Calculated properties

DFT (LDA) gives InGaAl2O6 (R3) ((0001) biaxial strain, ε = +1.6%) an electron effective mass of 0.27 m_e. DFT (LDA) predicts that HfPtSe4 (P-3m1) has a volume of 21.5 Å3/atom. SCAN predicts that Pb2HfNbO6 (I4mm) (at 5 GPa) has a DOS near E_F (about ±0.2 eV) of 0.430 states/eV per atom. In experiments on InGaO3 (β-Ga2O3 type, C2/m), the band gap is 3.3 eV (approximate). HSE06@PBE predicts that InGaO3 (R32) has a theoretical electronic band gap of 3.22 eV. DFT (LDA) gives Ga2TeSe (P-6m2) a volume of 26.6 Å3/atom. SevenNet-0 (machine-learned potential) predicts that Zr2WTaSi4 (Pm) (remark: without LO-TO splitting) has a top zone-centre optical mode of 394 1/cm. DFT-PBE predicts that K3Cu3As2 (R-3m) ((0001) biaxial strain, ε = -3%) has a hole conductivity effective mass (directional harmonic mean) of 0.733 m_e, an energy relative to the unstrained structure of 6.646 meV atom⁻¹ and an average in-plane normal stress (+ tensile, − compressive) of -1.399 GPa. DFT-r2SCAN gives Ti3Ta2Cu5 (P3m1) a DOS near E_F (about ±0.2 eV) of 0.931 states/eV per atom. DFT (LDA) gives WVO4 (Cmmm) (+2% biaxial strain in the (001) plane) a lattice constant a of 6.714 angstrom, a b-axis length of 6.855 angstrom, a unit-cell parameter c of 2.665 angstrom, a ρ of 8.090 g/cm³, a mean NN distance of 1.939 angstrom and a minimum distance from V to its nearest neighbors of 1.934 angstrom. DFT-PBEsol gives MgZnSe2 (Imma) an energy difference ΔE with respect to the R-3m ordered configuration of -3.245 meV atom⁻¹. r2SCAN+rVV10 gives Pt2Bi (P4/nmm) a DOS near E_F (about ±0.2 eV) of 0.454 states/eV per atom. DFT-r2SCAN gives a two-dimensional structure of MoS2 (biaxial in-plane strain ε = +1.2%) a hole conductivity effective mass (directional harmonic mean) of 2.038 m_e, an energy relative to the unstrained structure of 4.250 meV atom⁻¹ and an average in-plane stress (tensile positive) of 2.037 N/m. SevenNet-0+D3(BJ) (machine-learned potential) gives GaAl3N4 (C2/m) ((001) biaxial strain, ε = -2%) an energy relative to the unstrained structure of 10.26 meV atom⁻¹ and an average in-plane normal stress (+ tensile, − compressive) of -8.415 GPa. DFT-PBE predicts that TaSbO5 (I4mm) has an electron effective mass of 0.84 m_e. SCAN gives MnFeNi6 (P4/mmm) (remark: doubtful: it includes the strain energy of another functional's geometry) an enthalpy of formation of -0.20 eV/atom. DFT-PBE gives Sr2TiPbO6 (P4/mmm) a second-order elastic constant C33 of 248.6 GPa and a second-order elastic constant C44 of 65.04 GPa.